crystal, space group, case, method, remark, result, lab value
ordered Mg2Sn1.5Ge1.5O8, P3m1, "neutral vacant O site (VO) (next to 2 Ge and 1 Mg), supercell of 26 atoms", DFT-HSE06, -, calculated width of the largest electronic gap close to EF 2.761 eV; calculated electronic gap between occupied and empty levels 2.761 eV, -
Cu2Mg2Ba3Sb4, P-3m1, -, DFT-HSE06, -, calculated width of the largest electronic gap close to EF 0.738 eV; calculated electronic gap between occupied and empty levels 0.738 eV, -
YGe2TaO8, I-4, -, DFT-HSE06, -, calculated width of the largest electronic gap close to EF 5.061 eV; calculated electronic gap between occupied and empty levels 5.061 eV, -
cubic TiRb2F6, Fm-3m, -, HISS, -, calculated width of the largest electronic gap close to EF 8.357 eV; calculated electronic gap between occupied and empty levels 8.357 eV, -
monoclinic MoZnO4, -, "As-on-O substitution (AsO) (2-fold site), 1 in every 16 substituted", GW (G₀W₀@r2SCAN), -, calculated width of the largest electronic gap close to EF 1.803 eV; calculated electronic gap between occupied and empty levels 1.803 eV, "undoped MoZnO4 (wolframite, P2/c): band gap = 3.22 eV"
BiAgLi2Cl6, R3, -, HISS, -, calculated width of the largest electronic gap close to EF 4.829 eV; calculated electronic gap between occupied and empty levels 4.829 eV, -
Zn4Cd2S3Se3, Pmm2, "Bi-on-Se substitution (BiSe) (site 2 of 3), 1 in every 6 substituted", r2SCAN+D3(BJ), -, calculated width of the largest electronic gap close to EF 0.686 eV; calculated electronic gap between occupied and empty levels 0.000 eV, -
ordered Sc0.875Ga0.125N, C2/m, "neutral vacant Sc site (VSc) (site 4 of 4), supercell of 32 atoms", HLE16, "doubtful: the moment doesn't fit the electron count, so bands are partly filled on this k-mesh", calculated width of the largest electronic gap close to EF 0.496 eV; calculated electronic gap between occupied and empty levels 0.000 eV, -
Ge7S2Se2Te3, Cm, -, DFT-HSE06, -, calculated width of the largest electronic gap close to EF 0.617 eV; calculated electronic gap between occupied and empty levels 0.617 eV, -
AgK5O2Cl2, Cmmm, "neutral vacant K site (VK) (14-fold site), supercell of 30 atoms", DD-r2SCANH, -, calculated width of the largest electronic gap close to EF 2.814 eV; total spin moment ms of the cell 1 μ_B; maximum spin magnetic moment on a single atom 0.335 μ_B, -
orthorhombic Ba2SiO4, Pnma, -, HSE06+SOC, -, calculated width of the largest electronic gap close to EF 6.450 eV; calculated electronic gap between occupied and empty levels 6.450 eV, -
In2CuAgSe2Te2, C2, -, DFT-HSE06, -, calculated width of the largest electronic gap close to EF 0.843 eV; calculated electronic gap between occupied and empty levels 0.843 eV, -
PtSnS3Se, Cm, -, HSE06+D3(BJ), -, calculated width of the largest electronic gap close to EF 1.821 eV; calculated electronic gap between occupied and empty levels 1.821 eV, -
Mg2Cd4S3Se3, P3m1, "neutral Se vacancy (next to 3 Cd and 1 Mg), 48-atom cell", DFT-HSE06, -, calculated width of the largest electronic gap close to EF 1.676 eV; calculated electronic gap between occupied and empty levels 1.676 eV, -
ordered Ga0.25Al0.75P0.75As0.25, Pm, "neutral vacant As site (VAs), supercell of 32 atoms", DFT-PBEsol, doubtful, calculated width of the largest electronic gap close to EF 0.633 eV, -
AlIn2Sc3N6, P2/m, -, DFT-HSE06, -, calculated width of the largest electronic gap close to EF 2.136 eV; calculated electronic gap between occupied and empty levels 2.136 eV, -